Simulation summary

crystal; space group; case; functional; remark; shortest S–S distance [Å]; shortest S–W distance [Å]; shortest W–W distance [Å]
W; Im-3m; randomly placed S atoms on W sites, 6.0 per 100 lattice sites; DFT (PBEsol); not fully relaxed; 2.84; 2.33; 2.65